First-principles data

BeCdSi2P4 (space group I-4); DFT-r2SCAN; elastic constant C13: 65.82 GPa; elastic constant C33: 145.2 GPa; elastic constant C44: 71.50 GPa; Poisson's ratio (Hill average): 0.243; longitudinal speed of sound in a polycrystal: 7.072 km/s; transverse speed of sound in a polycrystal: 4.121 km/s
SrCaSe6 (space group P-4); DFT-PBEsol; elastic constant C13: 19.56 GPa; elastic constant C33: 80.45 GPa; elastic constant C44: 23.18 GPa; Poisson's ratio (Hill average): 0.251; longitudinal speed of sound in a polycrystal: 3.847 km/s; transverse speed of sound in a polycrystal: 2.219 km/s
ordered Mg<sub>0.5</sub>Hg<sub>0.25</sub>Zn<sub>0.25</sub>S (space group P3m1); DFT-PBEsol; elastic constant C13: 44.54 GPa; elastic constant C33: 104.0 GPa; elastic constant C44: 16.58 GPa; Poisson's ratio (Hill average): 0.358; longitudinal speed of sound in a polycrystal: 4.619 km/s; transverse speed of sound in a polycrystal: 2.172 km/s
SrLa2SnO6 (space group R-3); DFT-PBEsol; elastic constant C13: 38.73 GPa; elastic constant C33: 137.8 GPa; elastic constant C44: 38.08 GPa; Poisson's ratio (Hill average): 0.283; longitudinal speed of sound in a polycrystal: 5.036 km/s; transverse speed of sound in a polycrystal: 2.770 km/s
Sr2CuGe (space group R3m); DFT-PBEsol; elastic constant C13: 8.61 GPa; elastic constant C33: 35.84 GPa; elastic constant C44: 4.00 GPa; Drude plasma energy (mean over directions): 2.721 eV; Drude plasma energy (in the basal plane): 3.288 eV; resistivity times mean free path, ρλ (mean over directions): 24.13 10⁻¹⁶ Ω m²
BaScS2F (space group P4/mmm); DFT-PBEsol; elastic constant C13: 34.22 GPa; elastic constant C33: 169.6 GPa; elastic constant C44: 40.65 GPa; Poisson's ratio (Hill average): 0.243; longitudinal speed of sound in a polycrystal: 5.772 km/s; transverse speed of sound in a polycrystal: 3.365 km/s
Ca<sub>2</sub>I<sub>2</sub>Te (space group R-3m); rVV10; elastic constant C13: 12.68 GPa; elastic constant C33: 30.27 GPa; elastic constant C44: 9.51 GPa; Poisson's ratio (Hill average): 0.270
MgCrBr6 (space group R-3); DFT-r2SCAN; elastic constant C13: 21.08 GPa; elastic constant C33: 59.18 GPa; elastic constant C44: 14.89 GPa; largest spin moment on one atom: 2.823 μB; Poisson's ratio (Hill average): 0.280; longitudinal speed of sound in a polycrystal: 3.462 km/s
BGa<sub>3</sub>P<sub>4</sub> (space group P-4m2); DFT-PBEsol; elastic constant C13: 67.21 GPa; elastic constant C33: 174.0 GPa; elastic constant C44: 77.54 GPa; Poisson's ratio (Hill average): 0.236; Vickers hardness (empirical estimate): 9.580 GPa; longitudinal speed of sound in a polycrystal: 6.750 km/s
InNiSc<sub>2</sub> (space group P4/mmm); DFT-HSE06; elastic constant C13: 64.38 GPa; elastic constant C33: 121.0 GPa; elastic constant C44: 50.23 GPa; Poisson's ratio (Hill average): 0.285; longitudinal speed of sound in a polycrystal: 5.029 km/s; transverse speed of sound in a polycrystal: 2.758 km/s
FK<sub>2</sub>O<sub>3</sub>Sb (space group I4mm); DFT-PBEsol; elastic constant C13: 31.73 GPa; elastic constant C33: 94.88 GPa; elastic constant C44: 19.24 GPa; Poisson's ratio (Hill average): 0.270; longitudinal speed of sound in a polycrystal: 5.356 km/s; transverse speed of sound in a polycrystal: 3.009 km/s
Se<sub>5</sub>SnSr<sub>4</sub> (space group R-3m); DFT-PBEsol; elastic constant C13: 34.30 GPa; elastic constant C33: 74.52 GPa; elastic constant C44: 39.22 GPa; Poisson's ratio (Hill average): 0.248; longitudinal speed of sound in a polycrystal: 4.162 km/s; transverse speed of sound in a polycrystal: 2.408 km/s
BaBi<sub>2</sub>Te<sub>4</sub> (space group R-3m); rVV10; elastic constant C13: 25.42 GPa; elastic constant C33: 45.45 GPa; elastic constant C44: 27.08 GPa; Poisson's ratio (Hill average): 0.272
Ba2SeH2 (space group P-3m1); DFT-PBEsol; elastic constant C13: 23.77 GPa; elastic constant C33: 60.87 GPa; elastic constant C44: 20.84 GPa; Poisson's ratio (Hill average): 0.267; longitudinal speed of sound in a polycrystal: 3.633 km/s; transverse speed of sound in a polycrystal: 2.048 km/s
LuZrPSe (space group R3m); DFT-PBEsol; elastic constant C13: 81.80 GPa; elastic constant C33: 186.3 GPa; elastic constant C44: 82.76 GPa; Drude plasma energy (mean over directions): 2.284 eV; Drude plasma energy (in the basal plane): 2.506 eV; Drude plasma energy (along c): 1.758 eV
AlIrTa (space group I4mm); DFT-HSE06; elastic constant C13: 167.9 GPa; elastic constant C33: 300.0 GPa; elastic constant C44: 152.8 GPa; Poisson's ratio (Hill average): 0.269; longitudinal speed of sound in a polycrystal: 5.191 km/s; transverse speed of sound in a polycrystal: 2.920 km/s